{"compound": "substrate-free ultrathin film of anatase-type TiO2 (parent space group I41/amd, (100) orientation, 8 cation layers)", "system": "2×1 slab, coverage of 4 H2O per 72 Å² on each face", "method": "one-shot HSE06 on r²SCAN+rVV10 orbitals and geometries", "remark": "this method missed its lab check; sensitive to the arrangement of H; the k-mesh can miss a band edge", "mean bulk-based ionization potential (IP) of the top and bottom surfaces [eV]": 7.38}
{"compound": "free-standing (100) slab of polar orthorhombic (Pca21) HfO2 with 6 cation layers", "system": "polar c axis, -1.5% in-plane biaxial strain, unpassivated", "method": "r²SCAN+rVV10", "remark": "not checked against measurements; the k-mesh can miss a band edge", "ionisation energy I (mean of top and bottom faces) [eV]": 7.82, "Eea averaged over the two sides [eV]": 3.45, "theoretical electronic band gap (counting any surface states) [eV]": 4.38}
{"compound": "free-standing (001) slab of polar orthorhombic (Pca21) ZrO2 with 6 cation layers", "system": "bulk polarization along c, both surfaces with 3 H2O adsorbed apiece per 27 Å² cell, surface polarity assigned as cleaved", "method": "one-shot HSE06 on r²SCAN+rVV10 orbitals and geometries", "remark": "not checked against measurements; the film left that phase as it relaxed, and what it became depends on the search; some molecules are loosely bound and turn easily; sensitive to the arrangement of H; the k-mesh can miss a band edge", "ionisation potential at the positive polar surface [eV]": 6.80, "ionisation potential at the negatively polarised face [eV]": 5.96, "electron affinity χ of the positively poled surface [eV]": 1.55, "electron affinity χ of the negatively poled surface [eV]": 0.71, "theoretical electronic band gap (counting any surface states) [eV]": 5.25}
{"compound": "vacuum-separated Hf0.5Zr0.5O2 (100) slab containing 2 cation layers and constructed from the monoclinic structure (space group P21/c)", "system": "Hf/Zr/Hf/Zr plane sequence, bare faces", "method": "one-shot HSE06 on r²SCAN+rVV10 orbitals and geometries", "remark": "not checked against measurements; the k-mesh can miss a band edge", "ionisation energy I (mean of top and bottom faces) [eV]": 8.36, "Eea averaged over the two sides [eV]": 3.21, "theoretical electronic band gap (counting any surface states) [eV]": 5.16}
{"compound": "substrate-free SnO2 film (tetragonal rutile, P42/mnm) with (110) orientation and 3 layers of cations", "system": "without adsorbed species", "method": "one-shot HSE06 on r²SCAN+rVV10 orbitals and geometries", "remark": "this method missed its lab check; the k-mesh can miss a band edge", "mean bulk-based ionization potential (IP) of the top and bottom surfaces [eV]": 9.06}
{"compound": "a free-standing (110) film of 16 cation layers cut from rock salt (Fm-3m) GaN", "system": "bare", "method": "one-shot HSE06 on r²SCAN+rVV10 orbitals and geometries", "remark": "this method missed its lab check; the k-mesh can miss a band edge", "mean bulk-based ionization potential (IP) of the top and bottom surfaces [eV]": 6.14}